Calculated properties

r2SCAN meta-GGA predicts that the (112̄0) facet of alpha-silver gallium oxide (6.0 Å thick film) has a calculated band gap of 1.21 eV. Measurements on bulk AgGaO2 (α, R-3m) find a band gap of 2.4 eV.
DFT-LDA gives the (112̄0) facet of Ge₃Si (space group R3m) (H-terminated 9.9 Å slab) a calculated band gap of 0.83 eV.